{"formula": "Zn4O3S(100) slab", "sg": "I-42m", "case": "thickness t = 7.2 Å", "xc": "vdW-DF2", "remark": "doubtful: it includes the strain energy of another functional's geometry", "surface energy [J m-2]": 1.51}
{"formula": "Zn3CdMgTe5(100) slab", "sg": "Imm2", "case": "thickness t = 4.4 Å", "xc": "LDA", "surface energy [J m-2]": 0.39}
{"formula": "CaY3", "sg": "P-6m2", "case": "(11-20) surface, 3.6 Å film", "xc": "PET-OMat-S (machine-learned potential)", "remark": "doubtful: the cells may differ in a second way, such as a distortion that only some of them made, so their differences needn't come from the stated change", "surface energy [J m-2]": 0.89}
{"formula": "CrNb(110) slab", "sg": "Pm-3m", "case": "thickness t = 4.3 Å", "xc": "HSE06", "remark": "doubtful: it includes the strain energy of another functional's geometry", "surface energy [J m-2]": 1.66}
{"formula": "Zn3Hg2S5(100) slab", "sg": "Imm2", "case": "thickness t = 5.9 Å", "xc": "HSE06", "surface energy [J m-2]": 0.36}
{"formula": "Zn5SSe2Te2(100) slab", "sg": "I-4m2", "case": "thickness t = 8.2 Å", "xc": "Stillinger-Weber (force field)", "surface energy [J m-2]": 0.84}
{"formula": "GaCu4Y5(110) slab", "sg": "P4/mmm", "case": "thickness t = 9.7 Å", "xc": "PET-MAD-S 1.6 (machine-learned potential)", "surface energy [J m-2]": 1.04}
{"formula": "half-Heusler NiZrGe(110) slab", "case": "thickness t = 8.2 Å", "xc": "vdW-DF", "remark": "doubtful: it includes the strain energy of another functional's geometry", "surface energy [J m-2]": 2.08}
{"formula": "ZrTiC", "sg": "C2/m", "case": "(110) surface, 12.2 Å film", "xc": "SOGGA", "surface energy [J m-2]": 2.86}
{"formula": "W2VGeSi5(110) slab", "sg": "I4mm", "case": "thickness t = 6.8 Å", "xc": "PET-OMat-S (machine-learned potential)", "surface energy [J m-2]": 1.93}
{"formula": "ZnNiBe6(11-20) slab", "sg": "R-3m", "case": "thickness t = 7.3 Å", "xc": "PBEsol", "surface energy [J m-2]": 1.85}
{"formula": "Cd4MgO5(110) slab", "sg": "I4/mmm", "case": "thickness t = 6.9 Å", "xc": "SevenNet-0 (machine-learned potential)", "surface energy [J m-2]": 0.49}
{"formula": "AlZnNi4(100) slab", "sg": "C2/m", "case": "thickness t = 7.6 Å", "xc": "HSE06", "remark": "doubtful: it includes the strain energy of another functional's geometry", "surface energy [J m-2]": 2.05}
{"formula": "CuPdHfSi2(100) slab", "sg": "I-4m2", "case": "thickness t = 5.6 Å", "xc": "PET-OMat-S (machine-learned potential)", "surface energy [J m-2]": 1.72}
{"formula": "AuCsTe(001) slab", "sg": "Pmma", "case": "thickness t = 21.8 Å", "xc": "PBEsol", "surface energy [J m-2]": 0.09}
{"formula": "ZrIrSi", "sg": "Pnma", "case": "(100) surface, 9.8 Å film", "xc": "SCAN+rVV10", "remark": "doubtful: it includes the strain energy of another functional's geometry", "surface energy [J m-2]": 2.86}
{"formula": "SnHgSe(11-20) slab", "sg": "P3m1", "case": "thickness t = 6.2 Å", "xc": "PBEsol", "surface energy [J m-2]": 0.26}
{"formula": "AlY3N(110) slab", "sg": "Cmcm", "case": "thickness t = 13.6 Å", "xc": "HSE06", "remark": "doubtful: it includes the strain energy of another functional's geometry", "surface energy [J m-2]": 1.13}
{"formula": "CoPtGe(11-20) slab", "sg": "P3m1", "case": "thickness t = 8.1 Å", "xc": "LDA", "remark": "doubtful: it includes the strain energy of another functional's geometry", "surface energy [J m-2]": 1.93}
{"formula": "LaIrSbO6", "sg": "P312", "case": "(11-20) surface, 5.3 Å film", "xc": "PBEsol", "surface energy [J m-2]": 1.20}
{"formula": "Mg2Ge", "sg": "P-62m", "case": "(10-10) surface, 12.3 Å film", "xc": "r2SCAN+SOC", "surface energy [J m-2]": 0.88}
{"formula": "ZnCu5Sc6(010) slab", "sg": "Cmmm", "case": "thickness t = 6.8 Å", "xc": "HSE06", "remark": "doubtful: it includes the strain energy of another functional's geometry", "surface energy [J m-2]": 1.40}
{"formula": "AlZnAgSc(110) slab", "sg": "F-43m", "case": "thickness t = 4.5 Å", "xc": "LDA", "remark": "doubtful: it includes the strain energy of another functional's geometry", "surface energy [J m-2]": 1.47}
{"formula": "AgAuZr2(110) slab", "sg": "P4/mmm", "case": "thickness t = 8.6 Å", "xc": "PET-OMat-S (machine-learned potential)", "surface energy [J m-2]": 1.27}
{"formula": "La5PSe4", "sg": "I4/mmm", "case": "(001) surface, 15.0 Å film", "xc": "optB88-vdW", "remark": "doubtful: it includes the strain energy of another functional's geometry", "surface energy [J m-2]": 0.71}
{"formula": "TaN(110) slab", "sg": "I4_1md", "case": "thickness t = 5.1 Å", "xc": "HISS+SOC", "remark": "doubtful: it includes the strain energy of another functional's geometry", "surface energy [J m-2]": 3.47}
{"formula": "Cd2Mg2STe3(010) slab", "sg": "Cm", "case": "thickness t = 6.7 Å", "xc": "PBEsol", "surface energy [J m-2]": 0.36}
{"formula": "In3Ti3Sc(0001) slab", "sg": "P6_3/m", "case": "thickness t = 7.0 Å", "xc": "r2SCAN+SOC", "remark": "doubtful: it includes the strain energy of another functional's geometry", "surface energy [J m-2]": 1.30}
{"formula": "TaLaO4(101) slab", "sg": "I4_1/a", "case": "thickness t = 9.7 Å", "xc": "r²SCAN", "surface energy [J m-2]": 1.05}
{"formula": "Al4Cu5Co(010) slab", "sg": "C2/m", "case": "thickness t = 5.9 Å", "xc": "HSE06", "remark": "doubtful: it includes the strain energy of another functional's geometry", "surface energy [J m-2]": 1.41}
{"formula": "In2AgNi(010) slab", "sg": "Imm2", "case": "thickness t = 8.6 Å", "xc": "PBEsol", "remark": "doubtful: the cells may differ in a second way, such as a distortion that only some of them made, so their differences needn't come from the stated change", "surface energy [J m-2]": 1.04}
{"formula": "AuSrSbSe3(010) slab", "sg": "P2_1/m", "case": "thickness t = 6.0 Å", "xc": "HSE06", "remark": "doubtful: it includes the strain energy of another functional's geometry", "surface energy [J m-2]": 0.40}